monoclinic Cd2Ge3O8 (space group C2/m) (+2.4% uniaxial deformation along [100]) was studied in PBEsol (remark: doubtful), where its hole effective mass (harmonic mean over directions) equals 1.878 mₑ. Within mBJ, LiVSe2 (space group R3m) (+1.5% biaxial strain in the (0001) plane) is found to have a hole effective mass (harmonic mean over directions) of 1.393 mₑ. Within PBEsol, tetragonal Cu2AgInTiSe4 (space group P-42m) is found to have a hole effective mass (harmonic mean over directions) of 1.280 mₑ. Within r2SCAN, tetragonal KAgC2 (space group P42/mmc) (remark: doubtful: two programs disagree under PBEsol) is found to have a hole effective mass (harmonic mean over directions) of 1.969 mₑ. Within PBEsol, RbPbBr3 (space group R-3c) is found to have a hole effective mass (harmonic mean over directions) of 0.244 mₑ. Within mBEEF, tetragonal XeF2 (xenon difluoride) (space group I4/mmm) (+1.5% uniaxial deformation along [001], cell otherwise fixed) is found to have a hole effective mass (harmonic mean over directions) of 2.123 mₑ. Within WC, tetragonal scheelite BVO (+1.6% (001) biaxial strain) is found to have a hole effective mass (harmonic mean over directions) of 1.153 mₑ. Within SCAN, GeTiO3 (space group P4mm) (at 16 GPa) is found to have a hole effective mass (harmonic mean over directions) of 0.537 mₑ. Within PBEsol, tetragonal Na2ZnGeTe4 (space group I-4) (remark: doubtful: it relaxed to a cell whose proportions differ from the given one's by over 8%) is found to have a hole effective mass (harmonic mean over directions) of 0.367 mₑ. tetragonal ordered BeS0.5Se0.5 (space group I-42d) was studied in PBEsol+D3(BJ), where its hole effective mass (harmonic mean over directions) equals 0.524 mₑ. tetragonal Cs2InCl5 (space group P4/mmm) (+0.5% uniaxial deformation along [100]) was studied in r2SCAN (remark: doubtful), where its hole effective mass (harmonic mean over directions) equals 1.799 mₑ. Within r2SCAN, BaYNaSe3 (space group Cmcm) is found to have a hole effective mass (harmonic mean over directions) of 0.573 mₑ. Within rev-vdW-DF2, monoclinic SnPt3S8 (space group C2/m) is found to have a hole effective mass (harmonic mean over directions) of 0.722 mₑ. Within r2SCAN+SOC, rhombohedral ZnAlPSe (space group R3m) is found to have a hole effective mass (harmonic mean over directions) of 0.334 mₑ. triclinic C16H4Br4N4 (space group P-1) was studied in r2SCAN+D3(BJ) (remark: doubtful), where its hole effective mass (harmonic mean over directions) equals 0.995 mₑ. Within PBEsol+D3(BJ), monoclinic C18H10Cl2N2 (space group P21/c) is found to have a hole effective mass (harmonic mean over directions) of 3.540 mₑ. Sn4H8N2S2 (space group C2/c) (-1% biaxial strain in the (001) plane) was studied in rVV10, where its hole effective mass (harmonic mean over directions) equals 1.968 mₑ, its strain-induced change in total energy equals 0.310 meV per atom and its half-trace of the in-plane stress tensor (compression negative) equals -0.321 GPa. Within OFR2, monoclinic Sn2BiScSe2S3 (space group Cm) (+3.6% (001) biaxial strain) is found to have a hole effective mass (harmonic mean over directions) of 0.457 mₑ. rhombohedral Ag3TiF7 (space group R3m) was studied in HSE06 (remark: doubtful), where its hole effective mass (harmonic mean over directions) equals 3.339 mₑ. Within r2SCAN, tetragonal ordered Sn0.125Ge0.125Si0.75 (space group I-4) (-1.2% (100) biaxial strain) is found to have a hole effective mass (harmonic mean over directions) of 0.196 mₑ, a strain-induced change in total energy of 3.251 meV per atom and a half-trace of the in-plane stress tensor (compression negative) of -1.975 GPa. Within HSE06, rhombohedral HgTlN3O6 (space group R3) (remark: doubtful) is found to have a hole effective mass (harmonic mean over directions) of 1.342 mₑ. trigonal SrZn7O8 (space group P3m1) was studied in PBEsol, where its hole effective mass (harmonic mean over directions) equals 0.551 mₑ. rhombohedral ordered Cd0.5Mg0.5Se0.5Te0.5 (space group R3m) was studied in LDA, where its hole effective mass (harmonic mean over directions) equals 0.252 mₑ, its G_Hill equals 13.65 GPa, its VRH Young's modulus equals 37.57 GPa, its single-crystal elastic constant C11 equals 76.77 GPa and its single-crystal elastic constant C12 equals 42.13 GPa. Within PBEsol+SOC, triclinic CuS2C2O6H6 (space group P-1) (remark: doubtful) is found to have a hole effective mass (harmonic mean over directions) of 4.127 mₑ.